Task: estimate the r2SCAN+rVV10 on r2SCAN geometries result for one impact of a neutral 75 eV Ar atom on (2×1)-reconstructed silicon (100) surface with one fluorine atom bonded to each dimer atom (normal incidence aimed 1.31 Å from one Si and 0.63 Å from another, these lying 2.5 Å and 3.9 Å below the top respectively, slab at 0 K, at F<sub>max</sub> on the projectile) (remark: not checked against measurements; one trajectory, not a mean).
Answer: system potential energy measured from that of the unperturbed target and the free projectile 32.75 eV

Task: estimate the r2SCAN+rVV10 on r2SCAN geometries result for one impact of a neutral 50 eV Ar atom on initially bare monoclinic HfO2(-111), after adding 10.7 HF per nm² (perpendicular impact, aimed 1.26 Å laterally from a H atom 0.3 Å beneath the top and 1.79 Å from a F atom 0.2 Å beneath the top, 0 K slab, at the instant of greatest force on the projectile) (remark: not checked against measurements; one trajectory, not a mean).
Answer: system potential energy measured from that of the unperturbed target and the free projectile 15.38 eV